First-principles data

V2MnBr6 (space group C2/m) by SOGGA (remark: not the ground state; doubtful: the gap is so narrow that the bands may be inverted) => electron band mass 1.71 m₀
Zn2HfGeO6 (space group R3) by HSE06 hybrid DFT => electron band mass 0.34 m₀
Li6Ac2As3P (space group Cm) by r2SCAN+D3(BJ)-ATM (remark: doubtful) => electron band mass 0.33 m₀
Ba3SiS2O3 (space group R3m) by r2SCAN meta-GGA (remark: doubtful) => electron band mass 0.95 m₀
Cs2Mg2Zn6As5P (space group Fmm2) by r2SCAN-L => electron band mass 0.23 m₀
KLiCu2Cl4 (space group I222) by DFT (PBEsol) => electron band mass 0.69 m₀
LiCuZnHfS4 (space group P222) by DFT (PBEsol) => electron band mass 0.50 m₀
YNiF5 (space group C2/c) by r2SCAN+rVV10 (remark: not the ground state; doubtful) => electron band mass 3.60 m₀
K4AuCuAs2 (space group C2/m) by DFT (PBEsol) => electron band mass 0.36 m₀
CoAsP (space group P2_1/c) by r2SCAN meta-GGA => electron band mass 1.10 m₀
Bi2SSe2 (space group R3m), sheet, 2 layers by r2SCAN+D3(BJ) => electron band mass 0.14 m₀
ZnGa2PoTe3 (space group Cm) by r2SCAN meta-GGA (remark: doubtful) => electron band mass 0.10 m₀